Calculated properties

IrP3O9 [P-1] | DFT-r2SCAN | mean on-site interatomic force constant (IFC) for Ir: 584 N/m | mean on-site interatomic force constant (IFC) for P: 1007 N/m | mean on-site interatomic force constant (IFC) for O: 404 N/m
huntite-type GdAB, at 300 K | DFT-r2SCAN | median phonon mean free path for heat conduction: 23 nm | median vg of heat-carrying phonons: 3.4 km/s | median phonon lifetime (heat-carrying modes): 6.6 ps
kotulskite (palladium monotelluride) [P63/mmc] | PBEsol + SOC | ωp (E ∥ a): 5.2 eV | c-axis plasma frequency: 6.2 eV
Ca2HfRuO6 [P21/c] | DFT-r2SCAN (remark: has imaginary modes) | most imaginary phonon frequency: -401 cm-1
trivanadium tetrasulfide [P63/m] | DFT-r2SCAN | formation enthalpy: -1.3 eV/atom
Bi4MgO8 [P-1], mobile holes (h⁺) | HSE06 + SOC | S at carrier concentration 1e+18 cm⁻³ and T = 600 K: 719 μV/K | S at carrier concentration 1e+19 cm⁻³ and T = 600 K: 521 μV/K | S at carrier concentration 1e+20 cm⁻³ and T = 600 K: 326 μV/K | S at carrier concentration 1e+21 cm⁻³ and T = 600 K: 144 μV/K
ZnCrP2O7 [P-1], at 600 K | r2SCAN+U | 50% thermal conductivity accumulation frequency: 73 cm-1 | 90% thermal conductivity accumulation frequency: 410 cm-1
ordered Mg0.5Cd0.5Se [I-42d] | r2SCAN+rVV10 and r2SCAN | longitudinal piezoelectric e constant maximised over direction: 0.27 C m⁻² | maximum longitudinal piezoelectric strain constant: 5.7 pC/N | largest shear component of the piezoelectric strain tensor: 10.2 pC/N | absolute value of the hydrostatic piezoelectric charge coefficient: 0.0 pC/N | maximum longitudinal piezoelectric voltage coefficient: 78.7 mV m/N | max. thickness-mode k²: 1.2 %
epsilon-Cu3Sn [Cmcm] | DFT-r2SCAN | Cu RMS displacement per axis at 298 K: 0.104 Å | Sn RMS displacement per axis at 298 K: 0.086 Å
CuHgInTe3 [Cm], at 300 K | r2SCAN+rVV10 | lattice contribution to the thermal conductivity parallel to a: 1.6 W/(m·K) | LTC along the b-axis: 2.1 W/(m·K) | κL along c: 1.6 W/(m·K)
Zn2Ta2O7 [C2/m], mobile holes (h⁺) | r2SCAN + SOC | S at carrier concentration 1e+18 cm⁻³ and T = 600 K: 782 μV/K | S at carrier concentration 1e+19 cm⁻³ and T = 600 K: 584 μV/K | S at carrier concentration 1e+20 cm⁻³ and T = 600 K: 386 μV/K | S at carrier concentration 1e+21 cm⁻³ and T = 600 K: 193 μV/K
strontium orthogermanate [P21/c] | DFT-r2SCAN | vibrational free energy at 50 K: 58 meV per atom | vibrational free energy at 100 K: 56 meV per atom | vibrational free energy at 200 K: 43 meV per atom | vibrational free energy at 298 K: 22 meV per atom | vibrational free energy at 600 K: -80 meV per atom | vibrational free energy at 1000 K: -271 meV per atom
beta-selenious anhydride | r2SCAN+rVV10 and r2SCAN | stiffness matrix element C44: 11.6 GPa | stiffness matrix element C55: 15.3 GPa | stiffness matrix element C66: 16.2 GPa
Mn(H2SO4)2(HSO4)2 [P21/c] | r2SCAN+U+rVV10 and HSE06 | wavenumber ν̃ of the most intense IR line: 2892 cm-1 | IR intensity of the most intense mode: 10051 km/mol | total infrared intensity: 33347 km/mol | largest ωLO among the polar modes: 3166 cm-1
Ca2ZnN2 [I4/mmm], mobile holes (h⁺) | HSE06 + SOC | S at carrier concentration 1e+18 cm⁻³ and T = 600 K: 675 μV/K | S at carrier concentration 1e+19 cm⁻³ and T = 600 K: 478 μV/K | S at carrier concentration 1e+20 cm⁻³ and T = 600 K: 283 μV/K | S at carrier concentration 1e+21 cm⁻³ and T = 600 K: 110 μV/K
rubidium bisulfide [P21/m] | r2SCAN and r2SCAN+rVV10 | largest ωLO among the polar modes: 2644 cm-1
Sr2ScAlSe5 [Cmc21] | r2SCAN + SOC | S_undoped(900 K) with DOS scattering: -652 μV/K
ordered Hg0.25Cd0.75Te [P-4m2], mobile holes (h⁺) | r2SCAN + SOC (remark: The undoped crystal's own electrons and holes change the coefficient by 10 μV/K or more up to 10¹⁸ per cm³ at 600 K and up to 10¹⁹ at 900 K, and the second set's often at heavier doping and lower temperature too. Those values, of which some even have their sign reversed, hang on the gap, and on giving electrons and holes the same relaxation time. r2SCAN usually makes a gap too narrow. HSE06 gives these bands a gap of 0.84 eV) | S at carrier concentration 1e+18 cm⁻³ and T = 600 K: 512 μV/K | S at carrier concentration 1e+19 cm⁻³ and T = 600 K: 353 μV/K | S at carrier concentration 1e+20 cm⁻³ and T = 600 K: 168 μV/K | S at carrier concentration 1e+21 cm⁻³ and T = 600 K: 60 μV/K
matlockite-type SrBrF [P4/nmm], holes | r2SCAN + SOC | S at carrier concentration 1e+18 cm⁻³ and T = 900 K: 834 μV/K | S at carrier concentration 1e+19 cm⁻³ and T = 900 K: 635 μV/K | S at carrier concentration 1e+20 cm⁻³ and T = 900 K: 438 μV/K | S at carrier concentration 1e+21 cm⁻³ and T = 900 K: 245 μV/K
In4As3S [I-42m] | DFT-r2SCAN | ρa(300 K): 44 μΩ-cm | electrical resistivity along the c axis at 300 K: 49 μΩ-cm
HfOSe [P213] | DFT-r2SCAN (remark: signs depend on the cell's orientation) | purely electronic Pockels coefficient r41: -1.84 pm/V
Zr9Co7In14 [Fm-3m] | DFT-r2SCAN (remark: without LO-TO splitting) | highest optical phonon frequency at Γ: 234 cm-1
SrGaGeH [P3m1], at 600 K | DFT-r2SCAN | lattice contribution to the thermal conductivity parallel to a: 4.6 W/(m·K) | LTC along the b-axis: 4.6 W/(m·K) | κL along c: 2.8 W/(m·K)
Re3P4 [C2/m] | DFT-r2SCAN | Re RMS displacement per axis at 298 K: 0.047 Å | P RMS displacement per axis at 298 K: 0.059 Å
SrLaCuTe2S [Cmcm] | r2SCAN+rVV10 | vibrational free energy at 50 K: 21 meV per atom | vibrational free energy at 100 K: 14 meV per atom | vibrational free energy at 200 K: -13 meV per atom | vibrational free energy at 298 K: -52 meV per atom | vibrational free energy at 600 K: -215 meV per atom | vibrational free energy at 1000 K: -490 meV per atom
Cu2GaBSe4 [I-4], at 300 K | DFT-r2SCAN | 100 × F_cubic/F_harmonic at classical thermal displacements: 18 | percent of heat-carrying phonon scattering due to four-phonon processes: 8 | coherences' conductivity κC as a percentage of total lattice thermal conductivity: 2
CsCu3O2 [P-3m1], at 300 K | DFT-r2SCAN | κ_lat: 1.3 W/(m·K) | κL (isotopically pure): 1.3 W/(m·K) | lattice thermal conductivity of a polycrystal with 100 nm grains: 1.2 W/(m·K) | lattice contribution to the thermal diffusivity: 0.76 mm²/s | constant-volume heat capacity: 1.67 MJ/(m³ K) | heat-capacity-weighted anharmonic phonon linewidth as a percentage of frequency: 3.8
Ni2PtSi4 [R-3m] | DFT-r2SCAN (remark: In frozen waves, with the same functional and other k-points, the mode nearest to the one at 252 cm⁻¹ lies at 237, so that frequency is doubtful) | dω/dP of the highest-frequency phonon: 3.9 cm-1/GPa | Grüneisen parameter γi of the highest-wavenumber mode: 1.82 | smallest Gruneisen parameter of phonon modes at 50 cm-1 and above: 1.63 | bulk modulus B: 181 GPa
In2Se2S [I41md], mobile holes (h⁺) | r2SCAN + SOC | (S²σ/τ)_max at T = 300 K subject to abs(S) ≥ 100 μV/K: 15 ×10¹⁰ W/(m K² s)
AgPd2S3 [P-3m1], at 600 K | DFT-r2SCAN | ω at 50% κph accumulation (100 nm grains): 53 cm-1 | ω at 90% κph accumulation (100 nm grains): 268 cm-1
Pt5HgP [P4/mmm] | PBEsol + SOC | TCR at 300 K: 0.35 % per K | electrical resistivity at 77 K: 4.3 μΩ-cm | ρ_wire (8 nm, 300 K, best of three axes): 40 μΩ-cm | current-weighted MFP at 300 K: 9.7 nm | transport relaxation time τtr (Drude model, 300 K): 16 fs | electronic heat conductivity λe at 300 K by the Wiedemann–Franz–Lorenz law: 34 W/(m·K)
InAl2F9 [P321] | DFT-r2SCAN (remark: without LO-TO splitting) | highest optical phonon frequency at Γ: 714 cm-1